Simulation summary

Compound, Case, Method, Remark, Result
the reaction SiBr* → Br* + Si* on Si-terminated C54-TiSi2(111), -, r²SCAN+rVV10//rev-vdW-DF2, not checked against measurements; the surface itself rearranges, "reaction energy E_rxn, non-interacting separate adsorbates -0.11 eV"
carbon-depositing step CH3C(C)CHC(C)CH3* → CH3C(C)CHCCH3* + C* on the (0001) face of ruthenium, -, rev-vdW-DF2, not checked against measurements, "reaction energy E_rxn, non-interacting separate adsorbates 0.48 eV"
amorphous Al2O3 with 7.2 OH per nm², "reaction BCl3 → BCl2* + Cl*, 1.11 nm² cell", rev-vdW-DF2//r²SCAN+rVV10, not checked against measurements; one patch of a glass that a learned potential made; other bonds change too; the slab has a lower form, "reaction energy before product desorption, relative to the separated reactants -1.31 eV"
MoF6* + Si* -> MoF5* + SiF* step on the Si-terminated tetragonal MoSi2(112) slab, -, optB88-vdW//rev-vdW-DF2, this method puts whole depositions too far uphill; the surface itself rearranges, "reaction energy E_rxn, non-interacting separate adsorbates -0.50 eV"
SiHI* → SiH* + I* on the Si-terminated NbSi2(10-12) surface, -, r²SCAN+rVV10//rev-vdW-DF2, not checked against measurements, "reaction energy E_rxn, non-interacting separate adsorbates -0.80 eV"
"loss of one Cl atom from adsorbed Ti(NH3)Cl4 to the N/Ti-terminated TiN(100) surface, leaving Ti(NH3)Cl3* and Cl*", -, r²SCAN+rVV10//rev-vdW-DF2, this method puts whole depositions too far uphill, "reaction energy E_rxn, non-interacting separate adsorbates 0.80 eV"
amorphous Si3N4 with 4.3×10¹⁴ cm⁻² NH2 and 4.3×10¹⁴ cm⁻² NH, "reaction Mo(CO)6 → Mo(CO)5* + CO at a full inhibitor layer of HCOOH (bound by HCOOH + NH2* → CHO2* + NH3; 4.3 per nm²), surface cell area 1.16 nm²", rev-vdW-DF2//r²SCAN+rVV10, not checked against measurements; its edge-sharing tetrahedra may be unusually reactive; one patch of a glass that a learned potential made; the separated products may be too high; the slab has a lower form, net reaction energy with reactants and products at infinite separation 0.87 eV
the reaction CuO(Cp)* → Cu(Cp)* + O* on Cu(111), -, RPBE//rev-vdW-DF2, this method puts whole depositions too far uphill, "reaction energy E_rxn, non-interacting separate adsorbates -0.43 eV"
the reaction Rh(CF3C(O)CC(CF3)O)* → Rh* + CF3C(O)CC(CF3)O* on Rh(111), -, r²SCAN+rVV10//rev-vdW-DF2, this method puts whole depositions too far uphill; the slab's lower magnetic state isn't used, "reaction energy E_rxn, non-interacting separate adsorbates 0.48 eV"
the reaction Al(C2H5)3* + CuCl* → Al(C2H5)3Cl* + Cu* on Al-terminated θ-CuAl2(001), -, rev-vdW-DF2, this method puts whole depositions too far uphill; the surface itself rearranges, "reaction energy E_rxn, non-interacting separate adsorbates 0.08 eV"
the reaction SiHCl* → SiH* + Cl* on Mo(110), -, rev-vdW-DF2, not checked against measurements, "reaction energy E_rxn, non-interacting separate adsorbates -0.96 eV"
otherwise adsorbate-free Si(001)-(2×1), "reaction SiH2Cl* → SiH2* + Cl* (decomposition of an adsorbed fragment; the group's Cl moves to a surface Si atom that is two bonds from its site, and its Si atom bonds to a surface Si atom that is bonded to its site) at neighbouring atoms of two dimers in one row (Si-SiH2Cl and Si-Cl), 2.36 nm² supercell", rev-vdW-DF2//r²SCAN+rVV10, not checked against measurements; its electronic state is in doubt, energy of reaction -0.61 eV
the reaction ring-C6* → chain-C6* on Al-terminated γ-TiAl(110), "chain-C6: a chain of bare carbon atoms, ring-C6: a ring of bare carbon atoms", rev-vdW-DF2, not checked against measurements; the surface itself rearranges, "reaction energy E_rxn, non-interacting separate adsorbates -1.87 eV"
the reaction RuF4* → RuF3* + F* on Al-terminated RuAl(100) precovered with 4.7 I per nm², 1.07 nm² cell, r²SCAN+rVV10//rev-vdW-DF2, this method puts whole depositions too far uphill, "reaction energy E_rxn, non-interacting separate adsorbates -0.78 eV"
the reaction CH2OH* → CHOH* + H* on Ir(211), -, optB88-vdW//rev-vdW-DF2, not checked against measurements, "reaction energy E_rxn, non-interacting separate adsorbates -0.48 eV"
methylated a-SiO2 (SiOCH model) with 2.8 Si-CH3 and 1.4 OH per nm², "reaction O-H* + Al(iBu)3 → O-Al(iBu)2* + isobutane (Al(iBu)3 = triisobutylaluminium), surface cell area 1.45 nm²", ωB97M-V//r²SCAN+rVV10, not checked against measurements; one patch of a glass that a learned potential made; the slab may have a lower form, "reaction energy before product desorption, relative to the separated reactants -2.85 eV; net reaction energy with reactants and products at infinite separation -2.42 eV; energy required to desorb the gaseous product 0.43 eV"